O vacancy–H complex in the interface region of Al₂O₃ on the In-terminated (001) surface of InP, 0.1 Å into the amorphous Al2O3 from interface 1, the upper cation-terminated (001) face of InP against Al2O3 by r²SCAN (remark: one site in one model; includes a wider rearrangement of the stack; a lower structure may be missing; the passivant doesn't stay bonded at the defect; a nearby site is lower; a lower state of another sort isn't counted; not checked against measurements) → binding energy (positive if bound) relative to interstitial H 4.4 Å into the amorphous Al2O3 (Fermi level at the VBM of InP) 0.55 eV